Simulation summary

Crystal & Case & Functional & Remark & Lowest resonance frequency of phonon scattering from scattering phase shifts, sharp and broad resonances alike [THz] \\
\hline
magnesium oxide (MgO) & barium-for-magnesium substitution, neutral & PBEsol (partly with r2SCAN force constants) + T-matrix & not checked against measurements & 3.2 \\